| Crystal | Space group | System | Functional | Remark | Result |
|---|---|---|---|---|---|
| an Al vacancy near the interface of pseudomorphic Al0.5Ga0.5N on GaN(0001) | - | 4.1 Å into the Al0.5Ga0.5N from interface 1, the Ga face, (0001), of GaN against Al0.5Ga0.5N, at a site bonded to 4 N | TASK | one site in one model; the defect moves or rebonds away from this site; not converged with the cell's size; the same calculation in HSE06 missed its lab check | effective Hubbard correlation energy U of the defect at charge +3 1.05 eV |
| C | Fd-3m | Cr on C's site, net spin 2 μB at charge 0 and 1 μB at charge -1 | r2SCAN | such values missed their lab check | Franck–Condon energy EFC in final charge state 0, from the ground-state geometry of initial charge state -1 0.03 eV; S (q = 0, from the q = -1 geometry) 0.35; ħω_eff, charge state q = 0, along the 0/-1 configuration coordinate 90 meV; Franck–Condon energy EFC in final charge state -1, from the ground-state geometry of initial charge state 0 0.03 eV; S (q = -1, from the q = 0 geometry) 0.35; ħω_eff, charge state q = -1, along the 0/-1 configuration coordinate 90 meV |
| amorphous multicomponent oxide with In, Ga and Zn cations in a mole ratio of 2:3:1 | - | In atom (bonded to 6 O; 2.69 Å from the defect) at interstitial H (charge -1; as a hydroxyl; nearest metals Ga at 2.3 Å, In at 2.7 Å, In at 2.8 Å, In at 3.1 Å and Ga at 3.2 Å) | r2SCAN | such values missed their lab check, which had only other elements; a learned potential made the glass; it may ionize in a larger cell; metals trap two of the electrons, and in HSE06 such forms are almost never as stable as charge +1 | ¹¹⁵In quadrupole coupling C_Q (eQV_zz/h) -187 MHz; ηQ 0.32 |
| SiH2F2* → SiH2F* + F* on Co/Si-terminated CoSi2(110) | - | - | r2SCAN+rVV10//rev-vdW-DF2 | the same calculation in rev-vdW-DF2 missed its lab check; a lower path, on which other bonds change too, may exist; it probably has a faster way to split; a reactant or product has no intact minimum | apparent activation barrier, referenced to the gas-phase reactant 0.43 eV |
| a free-standing (111) film of 6 cation layers cut from polar orthorhombic (Pca21) Hf0.5Zr0.5O2 | - | polar axis c, Hf and Zr in alternate planes, with 1 × (OH⁻ added on the positive face and H⁺ added on the negative face), doped with 2 La for Hf and 1 O vacancy per 45 Å² cell, dopants in the outermost cation layer at the polarization's positive face | PBEsol on r2SCAN+rVV10 geometries | not checked against measurements; sensitive to the arrangement of H | ΔE_vac(doped) − ΔE_vac(undoped) with ΔE_vac taken as positive minus negative polar face -1.26 eV |
| Al3Hf | I4/mmm | freestanding 0.47 nm (112) film, D0_22, 2 atomic layers thick, T = 300 K, transport along [11-1] | PBEsol on rescaled r2SCAN geometries | not checked against measurements | ballistic-limit G/W (chemical potential shift Δμ = -0.2 eV) 3.00 G₀/nm; ballistic-limit G/W (chemical potential shift Δμ = -0.1 eV) 2.40 G₀/nm; ballistic-limit G/W (chemical potential shift Δμ = +0.1 eV) 2.50 G₀/nm; ballistic-limit G/W (chemical potential shift Δμ = +0.2 eV) 2.68 G₀/nm |
| CH3CH2O adsorbed on Mo(110) precovered with 1.7 PhEt per nm² | - | 1.75 nm² cell, PhEt: ethylbenzene | rev-vdW-DF2 | this method missed its lab check on clean surfaces; the search may have missed a lower arrangement of the layer | energy of formation from CH4(g), H2O(g) and H2(g) 0.04 eV |
| otherwise uncovered (110) surface of InSb | - | reaction C2H5* + H* → C2H6(g) (recombinative desorption) at two top atoms that face each other across a trough (In-C2H5 and Sb-H), 1.80 nm² slab cell | HSE06-D3(BJ)//r2SCAN+rVV10 | r2SCAN+rVV10 missed its lab check on barriers | ΔE‡ 0.86 eV; reverse activation energy from the adsorbed products 2.18 eV |
| amorphous La2O3 network | - | reaction La-O + H2O → La-OH + H-O of one molecule with one La-O bond, for one 2.45 Å bond chosen for a low-energy transition state, attacked La bonded to 6 O, leaving O bonded to 4 La at 91°, 102° and 152° to that bond | r2SCAN+rVV10 | barely checked against measurements; a learned potential made the glass; other bonds change too; probably about 0.2 eV too low, to judge by coupled cluster on molecules; the search is unsure in glasses with a metal; next to no barrier is left with zero-point energy; the attacked bond doesn't fully break | ETS − E(lowest state of the molecule beside the bond) 0.04 eV |
| gaseous WO2(NMe2) | - | name: (dimethylamido)dioxotungsten | binary-encounter-Bethe (BEB) theory on G0W0 levels//ωB97X-D3(BJ) | not checked against measurements | total electron-impact ionization cross section Q_ion(10 eV) 0.101 Å²; total electron-impact ionization cross section Q_ion(12 eV) 0.590 Å²; total electron-impact ionization cross section Q_ion(15 eV) 2.11 Å²; total electron-impact ionization cross section Q_ion(20 eV) 5.48 Å²; total electron-impact ionization cross section Q_ion(30 eV) 10.4 Å²; total electron-impact ionization cross section Q_ion(50 eV) 14.7 Å² |
| additional tin atom in the amorphous Ru80P20 matrix | - | inserted into the largest voids, then relaxed, average over sites | PBEsol on r2SCAN geometries | not checked against measurements; a learned potential made the glass | heat of solution relative to bulk Sn 0.80 eV; solution energy at the easiest hop's saddle against bulk Sn 2.70 eV |
| reaction SiH3CH3* → CH3* + SiH3* on Si-terminated tetragonal MoSi2(112) precovered with 16.9 Si per nm² | - | simulation cell of 1.24 nm² in the surface plane | optB88-vdW//rev-vdW-DF2 | the same calculation in rev-vdW-DF2 missed its lab check on clean surfaces' barriers; the layer has a lower arrangement that the search missed; the surface itself rearranges; counts from the reactant's rearranged layer; the top may be too high, as its layer is in a higher form than the reactant's | apparent activation barrier, referenced to the gas-phase reactant 1.13 eV |
| bare Ir(111) | - | reaction Cu(acac)2 → Cu(acac)* + acac* (dissociative adsorption), 1.02 nm² cell | r2SCAN+rVV10 | this method missed its lab check on barriers; a higher saddle may lie on the way; a lower path may exist; crowded by its periodic images; the saddle covers only a later part of the step; the saddle covers only part of the step | reverse activation energy 0.20 eV |
| (101)-oriented alpha-cristobalite SiO2 with 4.9 Q3 Si-OH surface sites per nm² | - | band of the C-C stretch of CH bonded to two C and Hf (the higher in wavenumber of 2 such; 2 modes per cell) at the reacting site before the step O-Hf(C5H5)(NMe2)(OH)* + H2O → O-Hf(C5H5)(OH)2* + HNMe2 (earlier: HfCp(NMe2)3 binds at O-H and loses NMe2 as HNMe2, then H2O replaces the grafted group's NMe2 with OH, releasing HNMe2), lateral cell size 1.6 nm² | rev-vdW-DF2 | - | mean bond length ⟨r⟩ of the stretching bonds 1.422 Å |
| acid hydrolysis of the Si–N bond in the SiCN cluster model SiF3-N(CH3)2 by aqueous H3O⁺ | - | extra explicit waters: 3, etchant: 1 M, mechanism: associative | PBE0-D3(BJ)/SMD//B3LYP-D4 | this method missed its lab check; ωB97M-V's Si-N barriers are far below those from measured etch rates | free energy of activation ΔG_act (25 °C, max. rise from reactants or any prior minimum, even off-path) 49.5 kJ/mol; per-bond log10 TST rate (rate in s⁻¹) for 1 M etchant at T = 25 °C 4.1 |
| GaAs | - | S–N complex (S_{As}–N_{As}), charge +1, Cs symmetry, local vibrational mode: the 2nd highest of 3 | PBEsol at r2SCAN's lattice | the cell may be too small | harmonic mode frequency ω (64-site supercell, Brillouin zone sampled at one point) 443 cm⁻¹ |
| CH3/Si(111) (1 ML, atop) | - | C atom (in C2H4; bonded to 2 H and C, and to Si of the surface) of reacted C2H4 (turned into C3H7 (with CH3 from the slab, on Si)), surface concentration Γ = 0.87 nm⁻² | PBEsol ΔSCF on r2SCAN+rVV10 geometries | not checked against measurements; other products may be lower | C 1s binding energy shift relative to C bonded to 2 H and C in gas-phase C2H4 -2.85 eV |
| GaAlSb2 | P-4m2 | Si-for-Sb substitution, chemically ordered alloy, elemental reservoirs (Δμi = 0 for all species) | r2SCAN+rVV10 with HSE06 band edges | not checked against measurements | formation energy with the Fermi level at midgap 0.80 eV; preferred defect charge q with the electron chemical potential at mid-gap -1 e |
| fcc Al Σ3(112)[1-10] symmetric tilt GB with H solute | - | interstitial, 1.28 solute atoms/nm² | r2SCAN + Landauer transport | this method missed its lab check on pure metals' clean boundaries; the solute changed the boundary's structure; may not be converged | additional specific resistance due to the solute 0.010 fΩ m²; area-specific resistance 0.348 fΩ m²; average electron reflection coefficient 33.0 %; G/A (Landauer) 0.9488 ×10¹⁵ S/m² |
| Zn at the Σ7 (321)[-111] symmetric tilt grain boundary in fcc Rh | - | substituting for Rh 0.5 Å from the boundary plane, one solute atom per 0.81 nm² | r2SCAN | this method missed its lab check | segregation energy ΔE_seg from a bulk Rh substitutional site (negative if bound) -0.14 eV |
| C diffusion along the coincidence interface of Ir(111) with Si-terminated 3C-SiC(111) | - | matched at 4:3 surface cells, rotated by 30°, SiC strained by 1.9% and 1.9% | r2SCAN | this method missed its lab check; an idealized interface | C interstitial migration barrier along [-101] 1.32 eV; C interstitial migration barrier along [1-21] 1.32 eV |
| bond scission CH3CH(CH3)OH(a) → CH3C(CH3)OH(a) + H(a) on Ru(0001) with an ethylbenzene adlayer of 1.3 molecules/nm² | - | 1.59 nm² cell, PhEt: ethylbenzene | harmonic transition-state theory on RPBE//rev-vdW-DF2 | any barrier to entering the layer is left out; may be too fast, as any rise to the separated fragments isn't counted | log10 of the probability of reaction per impinging gas molecule at 300 °C, provided the layer does not block it -14.8 |
| the gas-phase reaction V(NtBu)(OMe)3 → V(NtBu)(OMe)2 + OMe | - | - | a collision-limit estimate on ωB97M(2)//PBE0-D3(BJ) | not checked against measurements | log₁₀ of the upper-bound high-pressure-limit rate coefficient in s⁻¹ at 200 °C -21.8; log₁₀ of the upper-bound high-pressure-limit rate coefficient in s⁻¹ at 300 °C -14.5; log₁₀ of the upper-bound high-pressure-limit rate coefficient in s⁻¹ at 400 °C -9.3 |
| Cl occupying the oxygen site in amorphous 5:1:3 In-Ga-Zn oxide | - | parent site O, CN = 3: Zn (1.99 Å), In (2.05 Å), In (2.09 Å) | HSE06 (relaxed in HSE06) | a learned potential made the glass; not checked against measurements; one site in one model; includes a lasting rearrangement of the glass | Fermi level, counted upwards from the conduction band minimum, at which the ion takes two electrons and parts into a neutral O vacancy and a distant ion (charge +1) 0.80 eV |
| MgAl2O4 | Fd-3m | spinel lattice, stretched along [100], with transverse and shear stresses relaxed | RPBE | not checked against measurements; in r2SCAN an instability sets in before the peak | nominal tensile strain at the stress maximum 20 % |
| F⁻-induced Zr–N scission under aqueous conditions in the Zr(OH)3-NH2 cluster model of an oxidized zirconium nitride surface | - | 3 extra explicit H2O, [etchant] = 1 M, incoming ligand coordinates to the metal first | ωB97M-V/SMD//B3LYP-D4 | this method missed its lab check; the change with temperature is unreliable; the metal has fewer neighbors than in many solids, so may react far more easily than its film; the metal may hold too few waters; ωB97M-V's barriers on metals are below measured ones | Gibbs free energy of activation ΔG‡ at 80 °C for the greatest climb from the reactants or any previously reached minimum 39.4 kJ/mol |
| aqueous [LaBr(H2O)7]²⁺ | - | square antiprismatic, singlet | ωB97M-V/SMD//B3LYP-D4 with no outer waters | - | Wiberg index W_La–Br 0.51; smallest La–O(water) Wiberg bond index (WBI) 0.25; max. WBI(La–OH2) 0.27 |
| Co on Zr's site in free-standing monolayer 1T-ZrS2 | - | - | HSE06 | a charge is only barely stable; such values missed their lab check | E(−/0) - E_VBM 1.03 eV; E_CBM - E(−/0) 1.02 eV; (0/-1) charge transition level relative to the vacuum level -6.08 eV; E(2−/−) - E_VBM 1.18 eV; E_CBM - E(2−/−) 0.88 eV; (-1/-2) charge transition level relative to the vacuum level -5.93 eV |
| loss of one O atom from adsorbed CH3CO to the surface, forming CH3C* and O*, on Al-terminated NiAl(100) | - | - | r2SCAN+rVV10//rev-vdW-DF2 | the same calculation in rev-vdW-DF2 missed its lab check | intrinsic activation energy of the surface step, from the adsorbed reactant 0.37 eV |
| substitutional In on an Hf site near the amorphous HfO2/amorphous InGa3Zn2O8 interface | - | d = 1.5 Å from interface 1 into a-HfO2, local coordination 5 × O | HSE06 | one site in one model; this method missed its lab check | isotropic O-17 hyperfine coupling constant of the atom with the largest spin density, charge state 0 -45.4 MHz |
| TaN | P-62m | P trapped at a vacancy of N, P next to 5 Ta and 2 N | r2SCAN+rVV10 on rescaled r2SCAN geometries | not checked against measurements; the small cell strains the interstitial, raising its energy | binding energy Eb between the vacancy and the P interstitial (zero-point vibrations omitted, positive if binding is favourable) 4.19 eV; energy released when the vacancy captures an interstitial P atom (positive if exothermic, with r²SCAN zero-point correction) 4.19 eV |
| 3C-SiC | F-43m | Al on Si's site next to B on C's site, in its lowest form at each charge | DD-r2SCAN | not checked against measurements | lowest eigenvalue of the elastic dipole tensor in charge state 0 (positive for lattice expansion) 2.5 eV; intermediate eigenvalue of the elastic dipole tensor in charge state 0 (positive for lattice expansion) 17.2 eV; maximum eigenvalue of the elastic dipole tensor Pij for q = 0 (positive = expansive) 17.2 eV |